Computed values

Crystal  Case  Functional  Remark  Log10 of the uptake rate on Ru(0001) over that on SiOCH (150 °C)  Log10 of the uptake rate on Ru(0001) over that on SiOCH (250 °C)  Log10 of the uptake rate on Ru(0001) over that on SiOCH (350 °C)
bare Ru(0001) versus methylated amorphous SiO2 (a model of SiOCH), with 2.8 Si-CH3 and 1.4 OH per nm²  initial uptake of RuO4 after the inhibitor trimethoxy(propyl)silane (100 Pa; a layer with a one-molecule gap in each cell wherever it stays), precursor at 10 Pa  transition-state theory on optB88-vdW//r2SCAN+rVV10 (no better than guessing on published processes)  r2SCAN+rVV10 missed its lab check on sticking probabilities; first steps on ideal surfaces, not a film's selectivity; one patch of a glass that a learned potential made; the slab may have a lower form; this approach missed its lab check on selectivity; uptake on Ru(0001) may be too high; uptake on SiOCH may be too low  12.0  10.5  9.5